Relaxed structures from a DFT study of an O vacancy near the interface of amorphous Al2O3 on monolayer WSe2

They can include metastable forms and reference structures, such as a clean host or a free molecule. Learned potentials proposed many of the starting structures, and made any amorphous part.

A periodic cell (Al64H8O99Se32W16, charge +1, net moment 1 μB), relaxed in r2SCAN+rVV10:
219
Lattice="13.1978 0 0 0 11.4296 0 0 0 19.3007" pbc="T T T"
Se 4.019 6.57 1.54
Se 2.359 9.454 1.548
Se 5.67 9.456 1.528
Se 0.73 0.872 1.616
Se 4.015 0.888 1.559
Se 7.333 0.896 1.566
Se 10.627 0.896 1.612
Se 2.359 3.73 1.582
Se 5.672 3.729 1.575
Se 8.969 3.753 1.617
Se 0.704 6.592 1.595
Se 7.335 6.579 1.557
Se 10.623 6.618 1.628
Se 8.982 9.46 1.563
Se 12.264 9.468 1.585
Se 12.254 3.775 1.653
W 4.016 2.785 3.243
W 2.382 5.636 3.235
W 5.672 5.643 3.226
W 0.723 8.51 3.237
W 4.022 8.485 3.189
W 7.312 8.496 3.202
W 2.389 11.35 3.238
W 5.671 11.36 3.213
W 8.961 11.358 3.244
W 0.73 2.791 3.277
W 7.317 2.787 3.257
W 10.61 2.796 3.289
W 8.966 5.655 3.27
W 12.263 5.664 3.296
W 10.62 8.519 3.263
W 12.276 11.358 3.271
Se 0.747 0.875 4.916
Se 4.035 0.875 4.902
Se 7.304 0.871 4.907
Se 10.603 0.871 4.929
Se 2.384 3.745 4.929
Se 5.661 3.746 4.911
Se 8.949 3.746 4.944
Se 0.747 6.605 4.906
Se 4.03 6.598 4.882
Se 7.3 6.616 4.901
Se 10.606 6.625 4.946
Se 2.403 9.43 4.877
Se 5.651 9.444 4.855
Se 8.931 9.442 4.885
Se 12.28 9.457 4.927
Se 12.273 3.744 4.957
H 1.386 7.496 7.022
H 1.738 11.055 7.081
H 9.538 6.231 7.419
O 12.354 0.571 7.677
H 7.436 8.484 7.712
O 9.7 10.262 7.743
O 6.952 9.326 7.793
O 1.483 10.498 7.826
O 1.391 2.241 7.924
O 9.443 5.425 7.931
Al 10.625 0.4 8.015
O 1.307 7.589 7.986
O 6.844 6.106 8.138
O 4.201 7.472 8.114
O 9.088 1.117 8.21
O 6.605 0.439 8.32
O 11.624 3.192 8.345
O 7.052 3.375 8.303
O 12.03 5.966 8.337
O 12.119 8.948 8.342
Al 8.021 10.864 8.34
O 4.266 1.902 8.4
Al 12.962 2.156 8.452
O 4.372 4.701 8.534
Al 5.306 8.899 8.488
O 4.213 10.267 8.623
Al 12.998 10.537 8.573
Al 5.358 3.264 8.683
Al 12.846 7.366 8.714
Al 10.902 4.711 8.812
Al 7.926 4.944 8.796
Al 5.341 6.275 8.894
Al 5.038 0.382 8.984
Al 2.707 7.297 9.032
Al 10.549 9.432 9.036
Al 2.595 1.981 9.078
Al 8.238 2.316 9.084
Al 2.435 10.247 9.375
O 9.295 3.684 9.521
O 11.335 11.015 9.633
O 5.906 7.972 9.831
O 2.284 5.817 9.868
O 9.742 8.18 9.868
O 2.676 0.45 10.025
O 0.701 10.067 10.031
O 8.34 10.443 10.082
O 13.136 1.719 10.24
Al 3.573 4.58 10.182
O 2.851 8.627 10.219
O 2.466 3.149 10.446
O 5.283 3.335 10.525
O 0.082 7.398 10.471
O 7.716 1.726 10.635
O 5.065 0.598 10.732
O 7.581 4.992 10.66
O 10.629 5.472 10.652
O 4.886 5.868 10.667
Al 11.919 0.692 11.12
Al 0.978 5.957 11.116
Al 8.489 8.916 11.093
Al 9.218 4.4 11.219
O 0.055 4.424 11.29
Al 10.663 7.222 11.268
Al 8.532 0.249 11.399
Al 13.144 9.175 11.368
Al 6.115 1.794 11.512
Al 0.904 2.759 11.505
Al 5.71 7.615 11.507
O 10.207 0.888 11.644
Al 6.014 4.706 11.573
Al 3.491 0.565 11.666
O 11.421 8.825 11.7
O 9.046 7.416 11.967
Al 2.939 8.597 12.01
O 6.865 8.879 12.021
O 10.418 3.442 12.156
Al 11.703 4.695 12.174
O 12.579 10.804 12.245
O 3.556 10.31 12.404
O 7.028 0.368 12.508
O 1.828 0.999 12.542
O 1.985 6.238 12.488
O 9.033 10.05 12.477
O 1.261 8.851 12.557
O 12.5 1.811 12.671
O 6.563 3.249 12.657
O 6.405 6.3 12.653
O 11.637 6.448 12.659
O 4.351 7.752 12.655
O 4.284 1.842 12.838
Al 10.804 9.996 13.036
O 1.798 3.446 13.095
O 4.459 4.719 13.103
O 8.723 5.066 13.134
Al 10.571 1.898 13.207
Al 8.074 6.7 13.154
Al 0.279 0.474 13.465
Al 7.38 9.611 13.579
Al 2.594 5.137 13.71
O 8.716 2.159 13.754
O 12.196 4.25 13.838
Al 4.972 6.426 13.822
Al 2.716 1.927 13.902
Al 7.919 3.723 13.869
O 10.742 0.069 14.041
Al 5.188 3.16 13.955
Al 7.509 0.934 14.057
Al 3.91 10.328 14.129
Al 11.77 7.089 14.273
O 7.872 7.998 14.348
Al 1.136 8.963 14.293
Al 0.475 3.54 14.384
O 10.936 8.712 14.369
O 5.529 9.939 14.661
O 0.439 10.537 14.714
O 7.908 10.835 14.797
O 3.27 0.408 14.859
O 0.911 1.849 14.871
O 6.558 4.244 14.896
O 3.529 6.197 14.863
O 0.169 7.642 14.949
O 2.83 9.077 14.864
O 6.217 1.752 14.959
O 10.899 2.31 15.03
O 3.704 3.062 15.062
O 1.408 4.885 15.065
Al 11.204 4.076 15.33
O 11.098 5.978 15.478
O 5.839 6.892 15.462
Al 10.597 0.638 15.705
O 9.449 4.221 15.948
Al 7.534 7.613 16.08
Al 10.526 8.992 16.103
O 12.784 3.6 16.255
Al 4.379 6.434 16.366
Al 5.664 10.133 16.437
O 12.164 0.502 16.539
O 8.681 1.297 16.474
O 9.386 7.755 16.537
Al 0.124 10.548 16.547
O 9.866 10.544 16.546
Al 3.068 0.474 16.607
Al 6.841 1.696 16.597
Al 0.194 1.821 16.637
Al 6.621 4.726 16.579
Al 8.142 10.753 16.565
Al 3.577 3.54 16.742
Al 0.853 4.827 16.738
Al 9.67 5.98 16.682
Al 2.969 8.944 16.684
Al 0.117 7.801 16.771
O 7.112 9.185 16.818
O 7.783 5.994 16.88
O 12.097 9.09 16.884
O 4.843 4.792 17.018
O 1.285 9.146 17.017
O 3.977 10.397 16.998
O 1.394 0.451 17.077
Al 9.081 2.93 17.086
O 6.537 0.092 17.152
O 7.266 3.224 17.36
O 2.034 3.728 17.439
O 3.77 7.633 17.377
O 0.303 6.271 17.48
O 10.372 2.86 18.233
O 10.502 5.481 18.152
H 11.398 5.828 18.252
O 12.856 2.138 18.403
H 11.862 2.373 18.407
H 10.552 3.827 18.41
H 0.126 2.81 18.919

A periodic cell (Al64H8O99Se32W16, charge +2), relaxed in r2SCAN+rVV10:
219
Lattice="13.1978 0 0 0 11.4296 0 0 0 19.3007" pbc="T T T"
Se 3.862 6.614 1.54
Se 5.501 9.506 1.537
Se 0.573 0.909 1.613
Se 3.865 0.926 1.565
Se 7.172 0.942 1.584
Se 10.461 0.942 1.606
Se 2.202 3.776 1.596
Se 5.503 3.775 1.583
Se 8.807 3.784 1.608
Se 12.102 3.813 1.64
Se 0.542 6.628 1.577
Se 7.171 6.63 1.573
Se 10.442 6.664 1.623
Se 2.204 9.496 1.575
Se 8.816 9.495 1.573
Se 12.111 9.513 1.57
W 2.215 5.705 3.239
W 5.517 5.69 3.241
W 0.543 8.523 3.239
W 3.874 8.508 3.205
W 7.126 8.556 3.217
W 5.519 11.404 3.235
W 0.563 2.818 3.277
W 3.856 2.811 3.257
W 7.143 2.848 3.266
W 10.467 2.851 3.284
W 8.802 5.668 3.276
W 12.088 5.712 3.282
W 10.491 8.58 3.265
W 2.236 11.416 3.253
W 8.805 11.383 3.253
W 12.102 11.4 3.265
Se 0.576 0.914 4.921
Se 3.878 0.918 4.934
Se 7.155 0.924 4.918
Se 10.451 0.922 4.925
Se 2.216 3.793 4.926
Se 5.495 3.791 4.929
Se 0.565 6.634 4.923
Se 3.864 6.636 4.907
Se 7.147 6.659 4.912
Se 10.446 6.667 4.939
Se 2.234 9.467 4.868
Se 5.488 9.492 4.888
Se 8.783 9.478 4.895
Se 12.128 9.507 4.938
Se 8.795 3.778 4.956
Se 12.116 3.799 4.958
H 1.731 11.221 7.229
H 1.438 8.389 7.327
H 9.586 6.305 7.544
O 12.353 0.571 7.674
H 7.463 8.418 7.808
O 6.999 9.276 7.781
O 9.738 10.254 7.754
O 1.501 10.486 7.815
O 1.436 2.133 7.876
O 9.491 5.431 7.932
O 1.368 7.662 7.963
Al 10.646 0.387 8.101
O 6.897 6.104 8.115
O 4.262 7.479 8.099
O 6.616 0.368 8.246
O 9.112 1.119 8.212
O 11.705 3.239 8.305
O 7.106 3.365 8.305
O 12.069 6.003 8.294
O 12.172 8.963 8.326
O 4.317 1.902 8.382
Al 13.002 2.152 8.447
Al 8.05 10.839 8.37
O 4.427 4.701 8.509
Al 5.349 8.905 8.51
O 4.234 10.261 8.604
Al 13.017 10.562 8.626
Al 5.41 3.262 8.71
Al 12.906 7.381 8.719
Al 10.962 4.738 8.832
Al 7.973 4.945 8.812
Al 5.397 6.276 8.896
Al 5.075 0.374 8.975
Al 2.763 7.308 9.019
Al 10.595 9.411 9.046
Al 2.643 1.979 9.065
Al 8.302 2.33 9.117
Al 2.474 10.241 9.404
O 9.359 3.689 9.532
O 11.377 11.002 9.652
O 2.295 5.82 9.801
O 5.964 7.97 9.835
O 9.786 8.166 9.871
O 2.725 0.452 10.011
O 0.748 10.053 10.045
O 8.387 10.446 10.101
O 13.173 1.7 10.209
Al 3.602 4.593 10.16
O 2.912 8.623 10.22
O 2.482 3.164 10.398
O 5.31 3.338 10.524
O 0.11 7.388 10.474
O 7.74 1.699 10.626
O 7.617 4.993 10.65
O 10.682 5.483 10.644
O 4.911 5.873 10.643
O 5.123 0.576 10.717
Al 1.025 5.947 11.103
Al 8.551 8.928 11.129
Al 11.972 0.704 11.163
Al 9.262 4.423 11.243
O 0.09 4.42 11.267
Al 10.723 7.223 11.29
Al 8.571 0.251 11.448
Al 13.191 9.177 11.4
Al 6.149 1.775 11.544
Al 0.932 2.751 11.507
Al 5.777 7.643 11.522
Al 6.033 4.715 11.581
Al 3.544 0.553 11.661
O 10.253 0.905 11.655
O 11.466 8.833 11.708
O 9.105 7.423 11.982
Al 2.994 8.574 12.018
O 6.923 8.906 12.034
O 10.466 3.447 12.163
Al 11.758 4.688 12.188
O 12.651 10.805 12.251
O 2.079 6.206 12.443
O 3.607 10.299 12.392
O 1.891 0.985 12.53
O 9.092 10.064 12.493
O 7.079 0.409 12.558
O 12.584 1.822 12.635
O 6.624 3.257 12.638
O 6.47 6.321 12.638
O 1.315 8.822 12.562
O 11.692 6.442 12.668
O 4.416 7.758 12.659
O 4.342 1.847 12.785
O 4.541 4.734 13.044
O 1.839 3.438 13.061
O 8.776 5.074 13.122
Al 10.849 9.975 13.082
Al 10.612 1.898 13.235
Al 8.131 6.715 13.175
Al 0.342 0.476 13.478
Al 7.397 9.627 13.621
Al 2.675 5.109 13.697
O 8.761 2.177 13.801
O 12.259 4.261 13.844
Al 5.049 6.436 13.827
Al 2.776 1.932 13.878
Al 5.229 3.18 13.919
Al 7.962 3.735 13.863
O 10.832 0.061 14.055
Al 7.53 0.976 14.143
Al 3.978 10.33 14.118
Al 11.845 7.042 14.3
Al 1.206 8.947 14.3
Al 0.534 3.536 14.373
O 7.928 8.007 14.368
O 11.012 8.665 14.384
O 5.61 9.933 14.625
O 0.517 10.524 14.719
O 3.356 0.42 14.844
O 0.966 1.836 14.848
O 3.603 6.182 14.841
O 7.956 10.856 14.808
O 6.163 1.788 14.927
O 6.6 4.291 14.861
O 2.906 9.071 14.853
O 11.034 2.298 14.999
O 3.71 3.14 14.975
O 1.462 4.893 15.032
O 0.253 7.613 14.96
Al 11.267 4.044 15.345
O 11.164 5.934 15.513
O 5.892 6.923 15.476
Al 10.668 0.624 15.743
O 9.498 4.167 15.99
Al 7.605 7.623 16.114
Al 10.602 8.921 16.127
O 12.875 3.593 16.266
Al 4.432 6.411 16.36
Al 5.796 10.148 16.402
O 9.016 1.185 16.456
Al 0.22 10.536 16.545
O 9.959 10.45 16.548
Al 3.23 0.513 16.61
O 12.266 0.484 16.567
Al 0.287 1.815 16.631
Al 6.676 4.692 16.564
O 9.451 7.688 16.554
Al 8.271 10.904 16.558
Al 6.084 1.781 16.704
Al 3.717 3.419 16.737
Al 0.978 4.804 16.715
Al 9.713 5.919 16.707
Al 3.066 8.942 16.667
Al 0.226 7.774 16.778
O 7.211 9.214 16.844
O 7.822 5.963 16.919
O 12.189 9.039 16.906
Al 9.018 2.808 17.048
O 4.907 4.782 17.01
O 1.38 9.146 17.027
O 4.095 10.382 16.972
O 6.614 0.162 17.096
O 1.529 0.484 17.081
O 7.208 3.096 17.272
O 2.14 3.665 17.4
O 3.787 7.591 17.384
O 0.431 6.24 17.498
O 10.575 5.5 18.209
H 11.506 5.765 18.176
O 10.261 2.871 18.299
O 12.83 2.181 18.407
H 11.829 2.384 18.356
H 10.459 3.838 18.424
H 0.046 2.96 18.803

A periodic cell (Al64H8O99Se32W16, charge +2), relaxed in r2SCAN+rVV10:
219
Lattice="13.1978 0 0 0 11.4296 0 0 0 19.3007" pbc="T T T"
Se 3.986 6.674 1.54
Se 2.326 9.557 1.544
Se 5.641 9.567 1.524
Se 0.692 0.994 1.644
Se 3.989 1.005 1.554
Se 7.306 1.007 1.569
Se 10.596 1.005 1.632
Se 2.322 3.84 1.589
Se 5.642 3.836 1.58
Se 8.941 3.856 1.633
Se 12.226 3.876 1.647
Se 0.671 6.696 1.604
Se 7.305 6.683 1.559
Se 8.951 9.573 1.565
Se 12.233 9.58 1.588
Se 10.595 6.724 1.663
W 2.368 0.026 3.23
W 5.64 0.042 3.21
W 3.981 2.896 3.247
W 2.351 5.743 3.24
W 5.642 5.752 3.228
W 0.689 8.62 3.24
W 3.992 8.594 3.183
W 7.28 8.603 3.2
W 8.926 0.036 3.252
W 12.241 0.029 3.285
W 0.694 2.917 3.289
W 7.286 2.892 3.264
W 10.588 2.909 3.306
W 8.924 5.758 3.283
W 12.239 5.756 3.307
W 10.59 8.64 3.268
Se 0.725 0.982 4.913
Se 4.004 0.981 4.9
Se 7.268 0.978 4.912
Se 10.575 0.974 4.944
Se 2.356 3.857 4.94
Se 5.628 3.855 4.914
Se 0.718 6.717 4.911
Se 4 6.711 4.88
Se 7.263 6.729 4.907
Se 10.576 6.735 4.946
Se 2.377 9.539 4.869
Se 8.893 9.549 4.885
Se 5.619 9.555 4.851
Se 12.252 9.562 4.938
Se 8.914 3.85 4.955
Se 12.244 3.854 4.98
H 1.476 7.461 7.04
H 1.803 11.017 7.069
H 9.63 6.225 7.394
H 7.471 8.478 7.634
O 12.419 0.544 7.664
O 9.761 10.23 7.706
O 6.991 9.315 7.759
O 1.542 10.485 7.83
O 1.451 2.242 7.937
O 9.522 5.42 7.909
Al 10.685 0.374 7.963
O 1.383 7.55 8.004
O 6.895 6.082 8.118
O 4.246 7.458 8.133
O 9.14 1.079 8.155
O 7.112 3.368 8.249
O 6.662 0.431 8.321
O 11.683 3.158 8.31
O 12.111 5.931 8.314
O 12.195 8.918 8.321
Al 8.074 10.843 8.294
O 4.315 1.888 8.393
Al 13.019 2.128 8.447
O 4.41 4.683 8.519
Al 5.358 8.885 8.481
Al 5.415 3.251 8.627
O 4.272 10.259 8.633
Al 13.055 10.516 8.566
Al 8.004 4.929 8.746
Al 12.914 7.334 8.7
Al 10.977 4.681 8.782
Al 5.391 6.25 8.869
Al 5.093 0.375 8.984
Al 8.3 2.297 9.006
Al 10.618 9.4 8.988
Al 2.65 1.972 9.089
Al 2.764 7.286 9.074
Al 2.487 10.246 9.372
O 9.372 3.646 9.469
O 11.383 10.98 9.61
O 5.978 7.951 9.815
O 9.823 8.145 9.825
O 2.721 0.441 10.038
O 2.369 5.815 9.95
O 0.748 10.053 10.034
O 8.384 10.407 10.038
O 13.177 1.684 10.236
Al 3.641 4.545 10.178
O 2.909 8.644 10.229
O 2.536 3.121 10.486
O 5.377 3.318 10.479
O 0.139 7.363 10.464
O 7.8 1.736 10.572
O 7.695 4.972 10.615
O 10.712 5.419 10.625
O 5.106 0.623 10.735
O 4.963 5.822 10.657
Al 8.542 8.851 10.996
Al 11.95 0.662 11.099
Al 1.011 5.92 11.14
Al 9.313 4.338 11.176
Al 10.714 7.168 11.243
Al 8.584 0.238 11.325
O 0.114 4.369 11.3
Al 13.191 9.133 11.349
Al 6.223 1.794 11.449
Al 0.936 2.694 11.535
Al 6.159 4.677 11.482
Al 5.755 7.588 11.485
O 10.239 0.869 11.609
Al 3.536 0.595 11.669
O 11.482 8.759 11.703
O 9.065 7.34 11.887
Al 2.995 8.681 12.009
O 6.94 8.828 12.004
O 10.483 3.421 12.187
Al 11.781 4.649 12.2
O 12.585 10.768 12.256
O 7.104 0.373 12.421
O 9.129 9.975 12.407
O 3.593 10.353 12.444
O 1.802 1.055 12.521
O 6.564 3.242 12.636
O 1.874 6.212 12.599
O 6.428 6.241 12.61
O 4.363 7.729 12.6
O 1.305 8.854 12.555
O 12.491 1.773 12.658
O 11.639 6.394 12.665
O 4.26 1.852 12.868
Al 10.885 9.96 13.018
O 8.741 4.995 13.131
Al 8.115 6.62 13.097
Al 10.59 1.845 13.198
O 1.816 3.467 13.208
O 4.379 4.71 13.256
Al 0.261 0.466 13.484
Al 7.691 9.485 13.475
O 8.731 2.106 13.741
Al 2.616 5.169 13.744
Al 4.975 6.411 13.768
Al 2.728 1.947 13.886
Al 7.93 3.667 13.884
O 12.318 4.272 13.889
O 10.69 0.034 14.024
Al 7.518 0.856 14.011
Al 5.207 3.1 13.986
Al 3.885 10.351 14.188
Al 11.756 7.037 14.278
O 8.031 7.918 14.303
Al 1.092 8.928 14.286
O 10.946 8.671 14.367
Al 0.544 3.536 14.523
O 0.367 10.494 14.737
O 7.864 10.725 14.724
O 3.12 0.416 14.826
O 6.231 1.661 14.916
O 0.818 1.797 14.908
O 6.539 4.16 14.898
O 3.51 6.348 14.908
O 2.742 9.136 14.908
O 5.349 9.926 14.921
O 10.948 2.271 15.028
O 0.163 7.577 14.963
O 3.777 2.901 15.207
Al 11.194 4.049 15.306
O 5.932 6.903 15.261
O 1.731 4.682 15.357
O 11.068 5.924 15.477
Al 10.433 0.583 15.692
O 9.428 4.152 15.926
Al 7.552 7.536 16.013
Al 10.479 8.918 16.097
O 12.791 3.599 16.279
Al 4.541 6.698 16.282
O 8.673 1.264 16.398
Al 3.276 4.091 16.382
Al 2.765 0.444 16.503
O 11.989 0.384 16.548
O 9.367 7.666 16.548
O 9.74 10.439 16.504
Al 8 10.542 16.507
Al 6.828 1.551 16.563
Al 13.141 1.749 16.604
Al 6.535 4.648 16.578
Al 13.181 10.467 16.561
Al 9.611 5.895 16.664
Al 2.917 9.101 16.705
Al 5.467 9.879 16.673
O 7.713 5.916 16.822
Al 0.098 7.727 16.789
O 7.063 9.031 16.835
O 4.764 5.019 16.922
O 12.046 8.998 16.894
Al 0.818 4.677 17.048
O 1.18 0.446 17.128
Al 8.999 2.889 17.081
O 4.319 8.185 17.141
O 1.239 9.093 17.082
O 3.775 10.624 17.141
O 6.497 11.383 17.155
O 7.169 3.12 17.329
O 0.428 6.25 17.534
O 2.149 3.687 17.618
O 10.351 5.354 18.146
O 12.713 2.228 18.346
O 10.26 2.8 18.257
H 11.691 2.373 18.41
H 10.424 3.769 18.456
H 10.574 5.982 18.84
H 13.014 1.629 19.055

A periodic cell (Al64H8O99Se32W16, charge +2), relaxed in r2SCAN+rVV10:
219
Lattice="13.1978 0 0 0 11.4296 0 0 0 19.3007" pbc="T T T"
Se 4.044 1.005 1.537
Se 7.363 1.008 1.548
Se 4.045 6.679 1.521
Se 7.363 6.687 1.536
Se 2.386 9.565 1.528
Se 5.698 9.569 1.504
Se 9.01 9.572 1.543
Se 0.759 0.986 1.601
Se 10.653 1 1.605
Se 2.386 3.839 1.564
Se 5.701 3.838 1.558
Se 8.995 3.861 1.607
Se 12.284 3.88 1.634
Se 0.734 6.702 1.577
Se 10.65 6.727 1.607
Se 12.291 9.581 1.565
W 2.418 0.034 3.216
W 5.698 0.043 3.19
W 8.986 0.036 3.23
W 4.042 2.898 3.225
W 7.343 2.896 3.243
W 2.408 5.744 3.216
W 5.701 5.753 3.206
W 0.749 8.621 3.217
W 4.051 8.598 3.167
W 7.338 8.606 3.178
W 10.647 8.63 3.241
W 12.306 0.037 3.256
W 0.759 2.903 3.263
W 10.638 2.904 3.276
W 8.993 5.766 3.252
W 12.292 5.772 3.275
Se 5.68 9.557 4.832
Se 0.778 0.984 4.901
Se 4.064 0.985 4.881
Se 7.328 0.979 4.89
Se 10.633 0.975 4.919
Se 2.412 3.856 4.915
Se 5.687 3.858 4.894
Se 8.976 3.855 4.927
Se 12.301 3.857 4.939
Se 0.774 6.717 4.886
Se 4.058 6.711 4.86
Se 7.327 6.729 4.88
Se 10.636 6.735 4.925
Se 2.432 9.542 4.852
Se 8.955 9.548 4.862
Se 12.308 9.565 4.908
H 1.464 7.453 7.044
H 1.824 10.926 7.049
H 9.598 6.243 7.381
H 7.447 8.509 7.631
O 12.405 0.549 7.667
O 9.737 10.242 7.722
O 6.964 9.339 7.788
O 1.431 2.255 7.944
O 9.493 5.439 7.896
O 1.541 10.473 7.85
Al 10.668 0.384 7.967
O 1.366 7.551 8.008
O 6.873 6.113 8.138
O 9.124 1.092 8.162
O 7.074 3.387 8.245
O 4.232 7.477 8.163
O 11.658 3.167 8.309
O 12.084 5.944 8.332
O 12.175 8.929 8.331
Al 8.054 10.863 8.307
O 6.653 0.475 8.353
O 4.292 1.897 8.407
Al 12.997 2.139 8.439
O 4.39 4.704 8.535
Al 5.345 8.895 8.525
Al 5.383 3.266 8.634
Al 13.045 10.522 8.566
Al 7.977 4.942 8.739
Al 12.896 7.345 8.703
O 4.262 10.27 8.67
Al 10.944 4.69 8.766
Al 5.372 6.266 8.896
Al 5.077 0.392 9.007
Al 8.25 2.299 8.997
Al 10.599 9.412 9
Al 2.626 1.972 9.096
Al 2.743 7.297 9.088
O 9.331 3.66 9.444
Al 2.474 10.249 9.402
O 11.364 10.995 9.615
O 9.778 8.166 9.828
O 5.956 7.967 9.87
O 2.342 5.821 9.953
O 0.73 10.069 10.045
O 2.7 0.449 10.058
O 8.338 10.428 10.055
O 13.15 1.703 10.236
Al 3.614 4.556 10.186
O 2.892 8.639 10.266
O 2.505 3.134 10.481
O 5.346 3.333 10.491
O 0.128 7.387 10.468
O 7.778 1.769 10.59
O 7.659 4.976 10.621
O 10.667 5.432 10.626
O 4.933 5.843 10.681
O 5.08 0.638 10.758
Al 8.488 8.866 11.003
Al 11.926 0.673 11.099
Al 0.989 5.947 11.143
Al 9.271 4.33 11.153
Al 10.67 7.189 11.237
Al 8.551 0.258 11.337
O 0.083 4.403 11.303
Al 13.168 9.146 11.355
Al 6.195 1.815 11.464
Al 0.908 2.721 11.51
Al 6.125 4.692 11.496
Al 5.713 7.589 11.543
O 10.215 0.869 11.616
Al 3.51 0.59 11.697
O 11.451 8.781 11.686
O 9.025 7.355 11.886
O 6.897 8.839 12.047
O 10.442 3.413 12.147
Al 2.968 8.647 12.054
Al 11.72 4.671 12.169
O 12.561 10.78 12.261
O 7.073 0.402 12.436
O 9.095 9.988 12.415
O 1.794 1.027 12.544
O 3.583 10.335 12.468
O 6.41 6.237 12.649
O 1.899 6.26 12.584
O 1.275 8.871 12.575
O 12.476 1.789 12.664
O 6.526 3.264 12.659
O 11.618 6.421 12.653
O 4.33 7.7 12.703
O 4.229 1.868 12.891
Al 10.858 9.981 13.006
O 1.769 3.451 13.142
O 8.731 5.006 13.15
Al 8.104 6.628 13.114
Al 10.558 1.863 13.194
O 4.336 4.736 13.223
Al 0.249 0.475 13.478
Al 7.674 9.497 13.498
Al 2.551 5.111 13.682
O 8.693 2.129 13.751
Al 4.982 6.36 13.845
Al 2.687 1.962 13.907
Al 7.896 3.693 13.898
O 12.215 4.261 13.855
O 10.673 0.05 14.02
Al 7.482 0.88 14.029
Al 5.167 3.115 13.999
Al 3.879 10.355 14.21
Al 11.738 7.06 14.268
O 8.042 7.932 14.318
Al 1.076 8.962 14.304
Al 0.456 3.528 14.441
O 10.936 8.698 14.358
O 7.841 10.75 14.737
O 0.376 10.532 14.752
O 3.142 0.444 14.853
O 6.199 1.696 14.946
O 0.817 1.828 14.898
O 6.506 4.207 14.922
O 2.741 9.112 14.928
O 10.9 2.289 15.024
O 0.137 7.621 14.971
O 5.338 9.945 14.956
O 3.71 3.03 15.182
O 1.502 4.799 15.166
O 3.566 6.052 15.174
Al 11.15 4.063 15.303
O 5.927 6.969 15.288
O 11.047 5.941 15.459
Al 10.432 0.602 15.684
O 9.399 4.174 15.94
Al 7.587 7.576 16.033
Al 10.481 8.963 16.087
O 12.757 3.612 16.278
Al 3.358 4.381 16.276
O 8.653 1.261 16.402
Al 4.658 6.711 16.434
O 11.991 0.442 16.538
Al 2.786 0.464 16.525
O 9.74 10.475 16.5
Al 8.002 10.59 16.522
Al 6.811 1.574 16.59
Al 13.144 1.795 16.617
Al 6.6 4.655 16.626
O 9.393 7.703 16.558
Al 13.186 10.531 16.576
Al 9.639 5.93 16.686
Al 2.92 9.114 16.732
Al 5.473 9.903 16.705
O 7.751 5.954 16.843
Al 0.056 7.803 16.79
Al 0.78 4.83 16.856
O 7.079 9.064 16.853
O 12.039 9.086 16.891
O 1.196 0.5 17.12
Al 9.011 2.88 17.072
O 4.91 5.057 17.077
O 1.238 9.122 17.099
O 4.333 8.222 17.193
O 3.773 10.637 17.167
O 6.485 11.408 17.181
O 7.201 3.125 17.356
O 2.19 4.057 17.505
O 0.185 6.285 17.51
O 10.266 2.836 18.25
O 10.452 5.411 18.152
H 11.31 5.815 18.33
O 12.663 2.103 18.389
H 11.656 2.351 18.415
H 10.45 3.811 18.414
H 13.133 2.71 18.977
